Crystal	Case	Method	Remark	Reflected He kinetic energy [eV]	Fraction of incident energy retained by the reflected He [%]	Polar exit angle θf of scattered He, measured from the normal [degrees]	Scattering angle of reflected He relative to the incident direction [degrees]
W(100) without adsorbates	one impact of a neutral 8 eV He atom, incident along the normal, on a line that passes 1.16 Å from W at the top and 1.63 Å from W at the top, slab at 0 K	r2SCAN molecular dynamics	not checked against measurements; one trajectory, not a mean	7.10	88.8	34	146